Computed values

Crystal  Space group  Case  observed  Functional  Remark  Result
TaNbPt  Fmmm, orthorhombic  -  -  TASK  -  calculated bandgap energy 0.0 eV
hcp lutetium  -  -  a = 3.516, c = 5.57 Å (hcp, 293 K), density 9.835 g/cm³ (hcp, 298 K)  r2SCAN meta-GGA  -  lattice constant a 3.512 angstrom; c 5.459 angstrom; mass density 9.963 g cm⁻³; mean nearest-neighbor separation 3.400 angstrom; avg. distance from Lu to its 12 NNs 3.456 angstrom
NaLiSc₂S₄  P3m1, trigonal  periodic 1/1 multilayer  -  r2SCAN meta-GGA  -  calculated bandgap energy 1.9 eV
TiIr₂Cu  P4/mmm, tetragonal  -  -  r2SCAN meta-GGA  -  mass density 14.96 g cm⁻³; mean nearest-neighbor separation 2.656 angstrom; lattice constant a 3.917 angstrom; c 3.587 angstrom; avg. distance from Ti to its 12 NNs 2.694 angstrom
TaVSi₄  P4/nmm, tetragonal  periodic 2/2 multilayer  -  MACE-MPA-0 (machine-learned potential)  -  cell volume per atom 14 A^3/atom
Te₂As₂S  -  nanosheet  -  r2SCAN+rVV10  -  ionization potential (IP) 5.0 eV
RbCsKCu3P2  R-3m  2 + 2 superlattice  -  r2SCAN meta-GGA  -  E_form -0.4 eV/atom
Y₂CdZn  Pmma, orthorhombic  -  -  DFT (PBEsol)  -  E_form -0.4 eV/atom
ZrTiSe₂H₂Br₂  R3m, rhombohedral  periodic 1/1 multilayer  -  TM  doubtful: it includes the strain energy of another functional's geometry  E_form -1.2 eV/atom
boron monoselenide (BSe)  -  nanosheet, bilayer, parallel stacking, Se over Se  -  r2SCAN+rVV10  -  electron affinity χ 3.0 eV
B2 PdAl  Pm3̄m, cubic  -  -  r2SCAN meta-GGA  -  Poisson's ratio (Voigt–Reuss–Hill average) 0.345; aggregate compressional wave velocity V_P 5.651 km s⁻¹; transverse wave speed c_T in a polycrystalline solid 2.745 km s⁻¹; elastic-constant Debye temperature T_D 379.2 K
CoPdSi₂  P2₁/m, monoclinic  periodic 1/1 multilayer  -  DFT (PBEsol)  -  cell volume per atom 13 A^3/atom